crystal, symmetry, case, method, remark, isotropic ⁶⁹Ga hyperfine coupling a [MHz], axial ⁶⁹Ga hyperfine coupling b (A∥ = a + 2b) [MHz]
wurtzite GaN, P63mc, "vacancy of Ga, charge 0, spin 3/2, about C3v symmetry, nucleus: Ga with 4 N at 1.95 to 1.96 Å, 3.56 Å from the atom with the most spin, mean of 3 alike", r2SCAN on HSE06 geometries, the isotropic part lacks core polarization; in a test radical the isotropic part was over 25% off the all-electron value, -3.25, 0.19